Compound	Symmetry	System	Functional	Remark	Result	measured
K2AuH5	I4mm	-	HSE06 hybrid DFT	-	ρ_calc 3.301 g/cc; average distance from each atom to its closest neighbor 1.978 Å; lattice constant a 5.717 Å; lattice constant c 8.625 Å; average of the 10 shortest interatomic distances from the K site 2.958 Å	-
ScInN2	Pmma	-	DSH	-	theoretical minimum direct band gap 2.292 eV	-
γ-InSe	-	+2.25% shear strain between [1-100] and [11-20]	HSE06+D3	-	theoretical VBM–CBM gap 1.21 eV	unstrained InSe (γ, R3m): band gap = 1.25 eV (single crystal, 298 K, PL peak energy, exfoliated multilayer flake about 20 nm thick, photoluminescence)
FeIr3	P63/mmc	-	r2SCAN+SOC	not the ground state	net magnetization 0.82 μB/atom	-
B2Al4N3As3	P3m1	-	DFT (PBEsol)	without LO-TO splitting	top zone-centre optical mode 1017 1/cm	-
NaAlSi	P-6m2	-	DFT (PBEsol)	-	density of electronic states g(E) within roughly 0.2 eV on either side of the Fermi level 0.250 states/eV per atom; ⟨v_F⟩ 5.405 10⁵ m/s	-
NbAl2	P6/mmm	-	SCAN	-	volume per atom 16.1 Å^3/atom	-
Cd6HgS6Se	R3m	-	DFT (PBEsol)	-	theoretical VBM–CBM gap 0.33 eV	-